DFT results

| crystal | space group | case | method | remark | result |
|---|---|---|---|---|---|
| CaWO<sub>4</sub> | I4<sub>1</sub>/amd | F at the O position, sublattice concentration 1/24 | HSE06 | - | length of lattice vector a 7.372 Å; unit-cell parameter c 6.733 Å; average nearest-neighbor distance at the doped site 2.009 Å; per-atom volume change ΔV/V<sub>0</sub> 0.343 % |
| CaLaInGa | F-43m | - | r²SCAN | - | length of lattice vector a 7.640 Å; theoretical density 5.415 g/cm3; average nearest-neighbor distance 3.308 Å; smallest interatomic separation 3.308 Å |
| ordered CuAlS<sub>1.5</sub>Se<sub>0.5</sub> | C2 | Co at the Cu position, sublattice concentration 1/8 | r²SCAN | - | length of lattice vector a 11.86 Å; lattice parameter b 5.366 Å; unit-cell parameter c 5.385 Å; ⟨d⟩ from the doped site to its 4 NNs 2.336 Å; per-atom volume change ΔV/V<sub>0</sub> 0.018 % |
| Ca<sub>2</sub>Au<sub>3</sub>InAl<sub>4</sub> | P-4m2 | - | r²SCAN | - | length of lattice vector a 4.358 Å; unit-cell parameter c 10.93 Å |
| Ba2NiOsO6 | Fm-3m | Y substituting for Ba, 1 in 8 | r²SCAN | - | length of lattice vector a 8.008 Å; ⟨d⟩ from the doped site to its 12 NNs 2.741 Å; per-atom volume change ΔV/V<sub>0</sub> -1.044 % |
| Rh2PtCuAl8 | C222 | Pd substituting for Cu, 1 in 4 | r²SCAN | - | length of lattice vector a 5.327 Å; lattice parameter b 8.403 Å; unit-cell parameter c 8.357 Å; ⟨d⟩ from the doped site to its 10 NNs 2.621 Å; per-atom volume change ΔV/V<sub>0</sub> 0.624 % |
| tetragonal NiCr<sub>2</sub>O<sub>4</sub> | - | In at the Ni position, sublattice concentration 1/4 | PBEsol | doubtful: the cells may be in different spin or electronic states, so their differences needn't come from the stated change | length of lattice vector a 5.928 Å; unit-cell parameter c 8.213 Å; ⟨d⟩ from the doped site to its 4 NNs 2.050 Å; per-atom volume change ΔV/V<sub>0</sub> 4.272 % |
| IrCuZnGa | - | (100)-oriented slab, approximately 10 Å thick | PBEsol | - | length of lattice vector a 3.795 Å; lattice parameter b 7.300 Å; average nearest-neighbor distance 2.540 Å; height difference Δz between the highest and lowest atoms 7.989 Å |
| elpasolite Rb<sub>2</sub>NaAlF<sub>6</sub> | - | As at the Al position, sublattice concentration 1/4 | r²SCAN | - | length of lattice vector a 8.361 Å; ⟨d⟩ from the doped site to its 6 NNs 2.036 Å; per-atom volume change ΔV/V<sub>0</sub> 3.755 % |
| TiMoSi | Pnma | - | r²SCAN | - | length of lattice vector a 6.728 Å; lattice parameter b 3.350 Å; unit-cell parameter c 8.054 Å |
| Y<sub>5</sub>RhAu<sub>4</sub> | P4/mmm | - | r²SCAN | - | length of lattice vector a 3.554 Å; unit-cell parameter c 17.76 Å; theoretical density 9.887 g/cm3; average nearest-neighbor distance 3.066 Å; smallest interatomic separation 3.010 Å |
| V2GaC | P63/mmc | Au substituting for Ga, 1 in 8 | r²SCAN | - | length of lattice vector a 2.922 Å; unit-cell parameter c 12.88 Å; ⟨d⟩ from the doped site to its 12 NNs 2.838 Å; per-atom volume change ΔV/V<sub>0</sub> 1.048 % |